Computed values

wolframite-type scandium tantalate (space group P2/c, No. 13); r2SCAN (remark: without LO-TO splitting); highest optical phonon frequency at Γ 831 cm-1
tetragonal NaCd2AlS4 (space group I-42m, No. 121); PET-OMat-S+D3(BJ) (machine-learned potential) (remark: without LO-TO splitting); highest optical phonon frequency at Γ 447 cm-1